Formula & Space group & Case & Functional & Result \\
\hline
Ru₃Al & P6₃/mmc & - & r2SCAN & formation energy per atom -0.1 eV/atom \\
RhCuAl₂ & Cmme & (110) surface & r2SCAN & surface energy 1.7 J m⁻² \\
CdPd₇BrF₁₅ & P1 & - & r2SCAN0 & largest atomic magnetic moment 1.52 μB; μ0M 0.07 T; energy gain of the FM state over the most stable alternative spin configuration -31 meV per magnetic atom \\
Cu₇Se₄ & P-43m & - & r2SCAN & ρ 6.81 g/cm3; energy relative to competing phases 69 meV/atom; cohesion energy 3.50 eV/atom; DOS at EF 0.34 per eV per atom \\